First-principles data

crystal; method; avg. on-site spring constant k of Ba [N/m]; avg. on-site spring constant k of Lu [N/m]; avg. on-site spring constant k of Ru [N/m]; avg. on-site spring constant k of O [N/m]
double perovskite Ba₂LuRuO₆; DFT (r2SCAN); 94; 251; 549; 168